With harmonic transition-state theory on optB88-vdW//rev-vdW-DF2, we obtain for the reaction CH4* → CH3* + H* on Mo(321) precovered with 5.4 C per nm² (1.11 nm² cell) (remark: the same calculation in rev-vdW-DF2 missed its lab check on clean surfaces' barriers; the surface itself rearranges; the layer rearranges into a lower form than its reference; the layer has a lower arrangement that the search missed; counts from the reactant's rearranged layer) a log10 kf(200 °C) in s⁻¹ of 9.0, a log10 kf(300 °C) in s⁻¹ of 9.7, a log10 kf(400 °C) in s⁻¹ of 10.1 and a log10 of the reverse rate constant in s⁻¹ at 300 °C, per site at unit coverages of -0.5.